{"formula": "Li3SrNi3N3", "sg": "Pmm2", "xc": "r²SCAN+rVV10", "maximum plasma frequency over all directions [eV]": 8.50, "plasma frequency spread Δωp (max − min) [eV]": 7.60}